First-principles data

compound; space group; method; mean atomic volume [Å³/atom]
ZrSe2; P63/mmc; PBE+D3(BJ); 24.4